Calculated properties

Crystal, Symmetry, Case, Functional, Remark, Result
"MgZnO2 (Pmc2₁) with In replacing 3.12% of the Zn atoms, a dopant density of 6.6×10²⁰ cm⁻³", -, "ordered alloy phase, periodic dopants in the neutral charge state, undoped r2SCAN lattice vectors, spin-orbit effects omitted", DFT (r2SCAN), not checked against measurements, "root-mean-square matrix element for electron scattering by dopants, multiplied by the cell volume, at wavevector transfer 0.56 Å⁻¹ and 0.78 eV from the band edge 220 eV Å³"
α-cristobalite SiO2(101) with 4.9 single silanols per nm², -, "reaction O-H* + O-AlMe(OiPr)* → (O)2Al(OiPr)* + CH4 (later ligand exchange; following O-H* + AlMe2(OiPr) → O-AlMe(OiPr)* + CH4; the grafted Al is bonded to one O and one OH of the surface), 1.63 nm² cell", r²SCAN+rVV10, not checked against measurements, "E(separated products) − E(initial state) -0.54 eV; reaction energy to the bound products, pre-desorption -0.70 eV; energy cost of releasing the product molecule from the surface into the gas phase 0.16 eV"
Cl diffusion along the (11-22)[1-100] symmetric tilt grain boundary in hcp Ru, -, -, DFT-PBEsol, the same calculation in r2SCAN missed its lab check, "[1-100] diffusion activation energy, migration plus any defect formation 3.78 eV; [11-2-3] diffusion activation energy, migration plus any defect formation 3.01 eV; minimum activation energy over directions, referenced to bulk diffusion -1.06 eV; ΔQ + E_seg for the direction of lowest activation energy, with ΔQ = Qgb − Q_bulk -1.94 eV"
monoclinic HfO2, "P21/c, #14", "hafnium-site lanthanum paired with a hydrogen interstitial, in the q = -2 charge state", DFT (r2SCAN), such values missed their lab check, "ΔEB(O 1s) w.r.t. perfect bulk (initial-state approx., 1 atom, 3.0 Å from defect center) -0.36 eV; initial-state ΔEB(O 1s), defective minus perfect crystal, for a single atom 3.2 Å from the defect centre (lower signed value of 2 site types there) -0.60 eV; initial-state O 1s core-level shift (CLS, binding-energy scale) from pristine bulk for one atom in the shell 3.2 Å from the defect center, higher in value of the shell's 2 site classes -0.38 eV; ΔEB(O 1s) w.r.t. perfect bulk (initial-state approx., 1 atom, 3.4 Å from defect center) -0.55 eV; ΔEB(O 1s) w.r.t. perfect bulk (initial-state approx., 1 atom, 3.5 Å from defect center) -0.48 eV; ΔEB(O 1s) w.r.t. perfect bulk (initial-state approx., 1 atom, 3.7 Å from defect center) -0.62 eV"
GaN with SiO2 films on its polar faces, -, Ga atom (bonded to 2 N at 2.14 to 2.17 Å with an angle of 96°; 2.3 Å from the defect's centre; 0.2 Å into the GaN from the interface at the Ga face (0001) of GaN) at an N vacancy (charge -1; 1.3 Å into the GaN from the interface at the Ga face (0001) of GaN) in a stack, hybrid DFT (HSE06), one small model of the interface; atoms move off their sites, IAO partial charge on Ga in the ground state 0.36 e
diamond cubic Si, -, "iridium at a substitutional site, N↑ − N↓ equivalent to 1 μB at q = 0 and 0 μB at q = -1", DD-r²SCAN, such values missed their lab check, "Franck–Condon energy EFC in final charge state 0, from the ground-state geometry of initial charge state -1 0.14 eV; electron–phonon coupling strength (Huang–Rhys factor) in charge state 0, from the geometry of charge state -1 8.5; effective vibrational quantum ħΩ at charge 0 along the generalized coordinate Q between charge states 0 and -1 17 meV; Franck–Condon energy EFC in final charge state -1, from the ground-state geometry of initial charge state 0 0.15 eV; electron–phonon coupling strength (Huang–Rhys factor) in charge state -1, from the geometry of charge state 0 8.8; effective vibrational quantum ħΩ at charge -1 along the generalized coordinate Q between charge states 0 and -1 18 meV"
H interstitial near the HfO2/GaN(0001) interface, -, "Ga-face (0001) GaN/amorphous HfO2 interface 1, 1.0 Å on the a-HfO2 side, bonded to 1 O in charge state +1, to 2 Hf in charge state -1", HISS, one site in one model; shallow levels aren't counted, "q(EF = E_VBM), GaN 1 e; stable charge state for the Fermi level at the GaN conduction band minimum -1 e"
amorphous In-Zn mixed oxide with a molar In-to-Zn ratio of 1:5, -, "O atom (neighbours Zn at 1.93 Å (which has 4 O), Zn at 1.96 Å (4 O), Zn at 2.00 Å (4 O), In at 2.15 Å (5 O)), no defects, quench #3, broadening = 1 eV, energy calibrated to expt. ZnO peak", LAK with a full core hole on r²SCAN geometries, not checked against measurements; a learned potential made the glass, "O K-edge σ_abs at peak 1 of 5 0.81 Mb; O K-edge XAS peak cross-section (peak 2 of 5) 0.87 Mb; σ_peak (O K-edge XAS, peak 3 of 5) 1.01 Mb; O K-edge XAS intensity at the top of peak 4 of 5 (as a cross section) 0.52 Mb; O K-edge XAS intensity at the top of peak 5 of 5 (as a cross section) 0.47 Mb"